Simulation summary

When a freestanding (101)-oriented Hf₀.₅Zr₀.₅O₂ thin film 12 cation layers thick, cut from the ferroelectric orthorhombic Pca2_1 phase (spontaneous polarization along c, Hf and Zr on alternating atomic planes, 1 × 2 lateral cell, positive face gains and negative face loses 1 O²⁻ per 74 Å²) is calculated with r²SCAN+rVV10 (remark: not checked against measurements), the surface stress σs parallel to the 5.04 Å side of the cell (+ tensile, − compressive) is -1.03 N/m, the in-plane surface stress normal to the 5.04 Å lattice vector (positive = tensile) is 5.19 N/m and the magnitude of the surface shear stress along the 5.04 Å cell edge is 0.11 N/m.